{"formula": "orthorhombic Cr₃BO₆", "sg": "Pnma", "xc": "r2SCAN+U", "remark": "the magnetic order is undecided", "largest atom-resolved magnetic moment [μ_B]": 2.34, "magnetisation μ0M [T]": 0.00, "E(lowest non-FM order) − E(FM) [meV per magnetic atom]": -21}
{"formula": "tetragonal Mg₃NiO₄", "sg": "I4/mmm", "xc": "r2SCAN+U+rVV10", "largest atom-resolved magnetic moment [μ_B]": 1.65, "magnetisation μ0M [T]": 0.00, "E(lowest non-FM order) − E(FM) [meV per magnetic atom]": -126}
{"formula": "cubic Gd₃ScO", "sg": "Pm3̄m", "xc": "r²SCAN", "largest atom-resolved magnetic moment [μ_B]": 7.12, "magnetisation μ0M [T]": 0.00, "unsigned degree of spin polarisation at EF [%]": 0.00, "E(lowest non-FM order) − E(FM) [meV per magnetic atom]": -4}
{"formula": "tetragonal AlTa₂O₆", "sg": "P4₂/mnm", "xc": "r²SCAN", "largest atom-resolved magnetic moment [μ_B]": 0.18, "magnetisation μ0M [T]": 0.00, "E(lowest non-FM order) − E(FM) [meV per magnetic atom]": -11}
{"formula": "tetragonal HfZr₂TiHg₄", "sg": "P4/mmm", "xc": "GGA-PBEsol", "largest atom-resolved magnetic moment [μ_B]": 0.83, "magnetisation μ0M [T]": 0.00, "unsigned degree of spin polarisation at EF [%]": 0.00, "E(lowest non-FM order) − E(FM) [meV per magnetic atom]": -27}
{"formula": "ZnFeO2", "sg": "P-4m2", "xc": "PBE0", "largest atom-resolved magnetic moment [μ_B]": 3.29, "magnetisation μ0M [T]": 0.00, "E(lowest non-FM order) − E(FM) [meV per magnetic atom]": -132}
{"formula": "C15 YFe₂", "sg": "Fd3̄m", "experiment": "ordered moment 1.77 μB (MgCu2 type, for Fe), saturation moment per atom 0.967 μB (cubic, magnetization)", "xc": "r²SCAN", "largest atom-resolved magnetic moment [μ_B]": 2.58, "magnetisation μ0M [T]": 0.86, "unsigned degree of spin polarisation at EF [%]": 75, "E(lowest non-FM order) − E(FM) [meV per magnetic atom]": 81}
{"formula": "Ba2V2O5", "sg": "P4/mmm", "xc": "r²SCAN", "largest atom-resolved magnetic moment [μ_B]": 1.27, "magnetisation μ0M [T]": 0.00, "unsigned degree of spin polarisation at EF [%]": 0.00, "E(lowest non-FM order) − E(FM) [meV per magnetic atom]": -39}
{"formula": "CuMg5O6", "sg": "C2", "xc": "r2SCAN+U", "remark": "the magnetic order is undecided", "largest atom-resolved magnetic moment [μ_B]": 0.66, "magnetisation μ0M [T]": 0.03, "E(lowest non-FM order) − E(FM) [meV per magnetic atom]": -29}
{"formula": "tetragonal Cu₂FeInSe₄", "sg": "P4̄m2", "xc": "r²SCAN", "largest atom-resolved magnetic moment [μ_B]": 3.46, "magnetisation μ0M [T]": 0.00, "E(lowest non-FM order) − E(FM) [meV per magnetic atom]": -332}
{"formula": "Li3MoO4", "sg": "Pc", "xc": "r2SCAN+U", "largest atom-resolved magnetic moment [μ_B]": 0.47, "magnetisation μ0M [T]": 0.16, "E(lowest non-FM order) − E(FM) [meV per magnetic atom]": 1}
{"formula": "tetragonal CuNi₃O₄", "sg": "P4₁22", "xc": "r2SCAN+U+rVV10", "largest atom-resolved magnetic moment [μ_B]": 1.66, "magnetisation μ0M [T]": 0.00, "E(lowest non-FM order) − E(FM) [meV per magnetic atom]": -103}